Computed values

## trigonal Rb2LiAlF6 (P-3m1), ε_biax = -3% in the (11-20) plane
GGA-PBEsol results
energy difference ΔE with respect to the unstrained lattice: 5.946 meV atom⁻¹
average in-plane stress (σ_xx + σ_yy)/2 (tensile > 0): -2.298 GPa